Calculated properties

compound; symmetry; system; method; shortest Pt–Te bond length, q = 0 [Å]; Pt off-site displacement, q = 0 [Å]; shortest Pt–Te bond length, q = -1 [Å]; Pt off-site displacement, q = -1 [Å]; shortest Pt–Te bond length, q = -2 [Å]; Pt off-site displacement, q = -2 [Å]
ordered Mg0.75Cd0.25Te; No. 215; Pt_Cd defect, atomically ordered alloy; DD-RSH-CAM; 2.67; 0.26; 2.70; 0.03; 2.64; 1.41